Simulation summary

Within r²SCAN, an O atom (bonded to 1 In and 3 Ga; 3.86 Å from the defect) at an O vacancy holding two H (charge 0; as two H on metals; the missing O was bonded to 2 In and 1 Ga; nearest metals Ga at 1.9 Å, Ga at 2.7 Å, In at 2.9 Å, Ga at 3.2 Å and In at 3.3 Å) in amorphous In-Ga oxide (In:Ga = 1:2) (remark: such values missed their lab check; a learned potential made the glass) is found to have an electric quadrupole coupling constant C_Q of the O-17 nucleus of -2.77 MHz and an EFG asymmetry parameter η of 0.72. An O atom (bonded to 2 Ga and 1 Zn; 2.80 Å from the defect) at an O vacancy (charge 0; the missing O was bonded to 3 Ga; nearest metals Ga at 1.5 Å, Ga at 1.6 Å, Ga at 2.2 Å, Ga at 3.1 Å and Zn at 3.5 Å) in Ga-Zn-O in the amorphous phase (Ga:Zn at. ratio 5:1) was studied in LAK on r2SCAN geometries (remark: such values missed their lab check; a learned potential made the glass), where its electric quadrupole coupling constant C_Q of the O-17 nucleus equals 4.99 MHz. Within HSE06 on r2SCAN geometries, an O atom (of a hydroxyl; neighbours Ga at 1.88 Å (which has 4 O), Zn at 1.99 Å (4 O); H at 0.985 Å; 0.99 Å from the defect) at interstitial H (charge -1; as a hydroxyl; nearest metals Zn at 2.4 Å, Ga at 2.5 Å, Ga at 2.6 Å, Zn at 2.6 Å and Ga at 2.9 Å) in amorphous Ga-Zn oxide (Ga:Zn = 1:1) (remark: such values missed their lab check; a learned potential made the glass; metals trap two of the electrons) is found to have an electric quadrupole coupling constant C_Q of the O-17 nucleus of 6.75 MHz and an EFG asymmetry parameter η of 0.75. Within HSE06 on r2SCAN geometries, an O atom (bonded to 2 Ga and 1 Zn; 3.12 Å from the defect) at interstitial H (charge -1; as a hydroxyl; nearest metals Zn at 2.3 Å, Ga at 2.3 Å, In at 2.5 Å, Ga at 2.8 Å and Ga at 3.0 Å) in amorphous In-Ga-Zn oxide (In:Ga:Zn = 1:4:1) (remark: such values missed their lab check; a learned potential made the glass; metals trap two of the electrons, and in HSE06 such forms are almost never as stable as charge +1) is found to have an electric quadrupole coupling constant C_Q of the O-17 nucleus of 5.80 MHz.